Calculated properties

Within optB88-vdW//rev-vdW-DF2, the dissociation of adsorbed CHCHC into adsorbed CHC and CH on the Si-terminated Mo3Si(110) surface (remark: the same calculation in rev-vdW-DF2 missed its lab check) is found to have an activation barrier from the adsorbed reactant of 1.70 eV. the reaction MoBr2* → MoBr* + Br* on Si-terminated tetragonal MoSi2(112) precovered with 12.1 O per nm² (1.24 nm² cell) was studied in r2SCAN+rVV10//rev-vdW-DF2 (remark: the same calculation in rev-vdW-DF2 missed its lab check on clean surfaces' barriers; the surface itself rearranges; a bond is so stretched that an adsorbate may be little more than its pieces; the layer has a lower arrangement that the search missed; the saddle has no imaginary mode on a rigid slab; may include a further rebuilding of the surface), where its activation barrier from the adsorbed reactant equals 0.83 eV. Within optB88-vdW//rev-vdW-DF2, the reaction Ir(CH2CHCH2)(CH2CCH2)* → Ir(CH2CHCH2)* + CH2CCH2* on Ir(111) (remark: the same calculation in rev-vdW-DF2 missed its lab check) is found to have an activation barrier from the adsorbed reactant of 0.35 eV. the decomposition of chemisorbed or physisorbed Ti(NH3)Br4 to surface-bound Ti(NH3)Br3 and Br on N/Ti-terminated TiN(100) was studied in RPBE//rev-vdW-DF2, where its activation barrier from the adsorbed reactant equals 0.67 eV. the elementary step CHOH* + * → COH* + H* on θ-CuAl2(001) with Al termination was studied in r2SCAN+rVV10//rev-vdW-DF2 (remark: the same calculation in rev-vdW-DF2 missed its lab check), where its activation barrier from the adsorbed reactant equals 2.00 eV. Within r2SCAN+rVV10//rev-vdW-DF2, dissociation of adsorbed CHNH into CNH* and H* on Si-terminated TaSi2(10-12) (remark: the same calculation in rev-vdW-DF2 missed its lab check; the surface itself rearranges) is found to have an activation barrier from the adsorbed reactant of 1.25 eV. Within r2SCAN+rVV10//rev-vdW-DF2, CH3CHO* → CH3CO* + H* on Cu(111) (remark: the same calculation in rev-vdW-DF2 missed its lab check) is found to have an activation barrier from the adsorbed reactant of 0.68 eV and an energy of the transition state relative to the gas-phase reactant of 0.15 eV. CHNH* → HCN* + H* on Mo(111) was studied in rev-vdW-DF2 (remark: this method missed its lab check), where its activation barrier from the adsorbed reactant equals 0.84 eV.